{"formula": "Rb3WO3F3", "sg": "R3, No. 146", "case": "As_O defect, 1 in every 9 substituted", "xc": "HSE", "remark": "doubtful", "computed widest gap near the Fermi level [eV]": 1.345}
{"formula": "SrPd4In6", "sg": "I-42m, No. 121", "case": "(100)-oriented surface, thickness t = 10.5 Å", "xc": "HSE", "work function [eV]": 4.12}
{"formula": "Hf3ZrSe5Te3", "sg": "P1, No. 1", "case": "Ti_Hf defect (next to 4 Se and 2 Te), 1 in every 6 substituted", "xc": "HSE06+D3(BJ)", "computed gap between filled and empty levels [eV]": 0.000}
{"formula": "Y4Ru3Ni", "sg": "I4/mmm, No. 139", "case": "(100)-oriented surface, thickness t = 7.1 Å", "xc": "HISS", "computed band gap [eV]": 0.00}
{"formula": "Rb2Li2PbO4", "sg": "C2/m, No. 12", "case": "(010)-oriented surface, thickness t = 6.9 Å", "xc": "HISS", "computed smallest direct gap [eV]": 2.714}
{"formula": "InGaAl3As5", "sg": "Cm, No. 8", "case": "V_As[0] defect (site 4 of 5), calculated in a cell of 30 atoms", "xc": "r²SCAN", "mean outward shift of the defect site's first shell of neighbours [Å]": -0.165, "largest shift of a host atom [Å]": 0.999}
{"formula": "Sn3Ge2S2Se8", "sg": "Cm, No. 8", "case": "nanosheet, 1-layer", "xc": "HSE06+D3", "cleavage energy [J/m2]": 0.22}
{"formula": "rhombohedral CaC6", "case": "(10-10)-oriented surface, thickness t = 5.0 Å", "xc": "HSEsol", "remark": "doubtful", "density of states within about 0.2 eV of the Fermi level [states/eV per atom]": 0.216}
{"formula": "ζ′-Au5Sn", "xc": "r²SCAN", "density of states within about 0.4 eV of the Fermi level [states/eV per atom]": 0.275}
{"formula": "MgTl2SnS4", "sg": "I-42m, No. 121", "case": "S_i[0] defect, calculated in a cell of 32 atoms", "xc": "r²SCAN", "computed widest gap near the Fermi level [eV]": 1.342, "computed gap between filled and empty levels [eV]": 1.342}
{"formula": "BaMnPF", "sg": "P4/nmm", "case": "neutral Mn vacancy, 32-atom cell", "xc": "HSE", "remark": "doubtful", "net spin moment of the cell [μB]": 13, "largest spin moment on one atom [μB]": 3.905}
{"formula": "RhAgF6", "sg": "R-3, No. 148", "case": "Au_Ag defect, 1 in every 4 substituted", "xc": "GGA-PBEsol", "density of states within about 0.4 eV of the Fermi level [states/eV per atom]": 0.664, "spin polarisation near the Fermi level [%]": -40.87, "net spin moment of the cell [μB]": 7.971, "largest spin moment on one atom [μB]": 0.797}
{"formula": "Mo8P5", "sg": "Pm", "case": "neutral P vacancy (site 3 of 5), 26-atom cell", "xc": "r²SCAN", "density of states within about 0.4 eV of the Fermi level [states/eV per atom]": 0.612}
{"formula": "Fe3Co3Pt2Ni2", "sg": "Pm, No. 6", "case": "Ir_Pt defect (14-fold site), 1 in every 6 substituted", "xc": "HSE", "remark": "doubtful: the cells may be in different spin or electronic states, so their differences needn't come from the stated change", "density of states within about 0.4 eV of the Fermi level [states/eV per atom]": 0.309, "spin polarisation near the Fermi level [%]": -37.43, "net spin moment of the cell [μB]": 53.52, "largest spin moment on one atom [μB]": 3.318}
{"formula": "YGaN2", "sg": "P3m1, No. 156", "xc": "HSE", "computed band gap [eV]": 2.10}
{"formula": "GaAlNSb", "sg": "Cc, No. 9", "case": "(010)-oriented surface, thickness t = 3.7 Å", "xc": "optB88-vdW", "electron affinity [eV]": 3.71}
{"formula": "Lu2O2Se", "sg": "P6_3/mmc, No. 194", "xc": "MACE-MPA-0 (machine-learned potential)", "remark": "without LO-TO splitting", "highest zone-center phonon frequency [cm-1]": 498}
{"formula": "CeRuSn", "sg": "C2/m, No. 12", "case": "(001)-oriented surface, thickness t = 14.4 Å", "xc": "HSE", "remark": "doubtful: it includes the strain energy of another functional's geometry", "surface energy [J/m2]": 1.16}
{"formula": "NaICl2", "sg": "P6_3/mmc, No. 194", "case": "(11-20)-oriented surface, thickness t = 10.9 Å", "xc": "optB86b-vdW", "remark": "doubtful: it includes the strain energy of another functional's geometry", "surface energy [J/m2]": 0.20}
{"formula": "Ni2Cu", "sg": "C2/c, No. 15", "case": "(001)-oriented surface, thickness t = 10.1 Å", "xc": "HSEsol", "computed band gap [eV]": 0.00}
{"formula": "HfZr3Sb2As2", "sg": "P3m1, No. 156", "case": "V_Zr[0] defect (site 2 of 3), calculated in a cell of 32 atoms", "xc": "HSE", "density of states within about 0.4 eV of the Fermi level [states/eV per atom]": 0.369}
{"formula": "TiMoSe4", "sg": "C2/m, No. 12", "xc": "MS1", "density of states within about 0.4 eV of the Fermi level [states/eV per atom]": 0.533}
{"formula": "hexagonal K3Bi", "sg": "P6_3/mmc, No. 194", "case": "(0001)-oriented surface, thickness t = 21.7 Å", "xc": "MS1", "electron affinity [eV]": 1.95}
{"formula": "TiMnO4", "sg": "P2_1/c, No. 14", "case": "V_O[0] defect (next to 2 Mn and 1 Ti), calculated in a cell of 36 atoms", "xc": "DD-PBE0", "computed widest gap near the Fermi level [eV]": 1.121, "computed gap between filled and empty levels [eV]": 1.121, "net spin moment of the cell [μB]": 0.000, "largest spin moment on one atom [μB]": 3.160}